Task: estimate the ωB97X-D3(BJ) result for gaseous W(CO)5(NMe3)⁻ (doublet, anion of: pentacarbonyl(trimethylamine)tungsten).
Answer: largest C–W–N bond angle 178 degrees